Task: estimate the ωB97M-V//ωB97X-D3(BJ) result for the gas-phase dissociation SiCl3(NiPr2)⁻ → SiCl3 + NiPr2⁻ (remark: not checked against measurements).
Answer: dissociation energy at 0 K 3.57 eV

Q: What does HSE06 give for a substitutional Sb impurity at the Al site in alpha-Al₂O₃ (R-3c, No. 167) (charge +1, spin 1/2, about C3 symmetry, nucleus: Al with 6 O at 1.83 to 2.03 Å, 2.86 Å from the atom with the most spin) (remark: this charge is never the stable one; the isotropic part lacks core polarization)?
A: The isotropic ²⁷Al hyperfine coupling a is -2.51 MHz and the axial ²⁷Al hyperfine coupling b (A∥ = a + 2b) is 0.34 MHz.